Computed values

Compound, Space group, System, Theory, Remark, Nominal tensile strain at the stress maximum [%]
ZrO2, Pca21, "polar orthorhombic structure, axes b < c < a, in tension along [100], other stresses relaxed", r2SCAN meta-GGA, not checked against measurements; the functionals may not fail in the same way, 5.0